Simulation summary

When the point defect V(Sn)^0 (site 1 of 2) in ordered TiSnS0.5Se3.5 (space group P3m1) (supercell size: 36 atoms, reference: pure elements) is calculated with rVV10, the E_form is 3.48 eV.